| formula | space group | functional | remark | ΔH_mix relative to Ti₂RuRhCo₂Al₂ (P4̄m2) and Ta₂RuRhCo₂Al₂ (P4̄m2) [meV/atom] |
|---|---|---|---|---|
| TaTi3Ru2Rh2Co4Al4 | Fmm2 | WC | doubtful: it includes the strain energy of another functional's geometry | 0.602 |